DFT results

orthorhombic Ta₂O₅ [Cmmm], Ta-site Ce, 1 in 12; SevenNet-l3i5 (machine-learned potential); energy of substitution: 0.86 eV
monoclinic Nb₁₁ReAl₄ [Cc], far pair; DFT-PBEsol (remark: doubtful: the cell, or its vacuum, may be too small for this result); energy change ΔE on forming the pair from isolated defects: -0.064 eV
CsMo₃Te₃, slab model of the (10-10) surface, about 9 Å thick; DFT (r2SCAN) (remark: doubtful); E_vac − EF: 2.81 eV
SrO4Cl2, neutral O vacancy in a sheet, 28-atom cell, from the pure elements; MS0; defect formation enthalpy ΔHf: 0.28 eV
Ba2CaMoO6 [C2/m], (010) surface, 8.8 Å film; DFT-PBEsol; electron affinity χ: 3.28 eV
orthorhombic YBiO₂Se [Cmcm]; DFT (LDA) (remark: doubtful: it includes the strain energy of another functional's geometry); mixing energy relative to Bi₂O₂Se and Y₂O₂Se in the I4/mmm structure: 20.11 meV/atom
MgSn₃O₄, two-dimensional structure; hybrid DFT (HSE06); theoretical maximum gap around the Fermi energy: 3.133 eV; theoretical HOMO-LUMO energy gap ΔEHL: 3.133 eV
galena (PbS); hybrid DFT (HSE06); polycrystalline shear modulus in the Voigt-Reuss-Hill approximation: 32.87 GPa; E_VRH: 82.78 GPa; elastic tensor component C11: 135.9 GPa; elastic tensor component C12: 18.00 GPa; elastic tensor component C44: 21.77 GPa; Poisson's ratio (Voigt–Reuss–Hill average): 0.259 [experiment: shear modulus 34.3 GPa (treated as isotropic solid), Young's modulus 70.2 GPa (300 K, from measured sound speeds, ultrasonic pulse-echo), C11 127 GPa (rock salt, 300 K), C12 29.8 GPa (galena, single crystal, 298 K), C44 24.8 GPa (300 K), Poisson's ratio 0.28 (rock salt, ultrasonic sound velocity)]